| compound | system | method | remark | outward translational energy of desorbed HF (estimated, 1.106 eV recoil) [eV] |
|---|---|---|---|---|
| α-cristobalite SiO2(101) with 4.9 F per nm², after adding 4.9 HF per nm² | recoil ejection of HF from the surface, centre-of-mass kick of HF away from the surface along its normal, not covalently bonded, F lying 1.21 Å below the highest atom, 1.63 nm² cell, 0 K | r2SCAN molecular dynamics | not checked against measurements; may be off, as the trajectory didn't conserve energy well | 0.02 |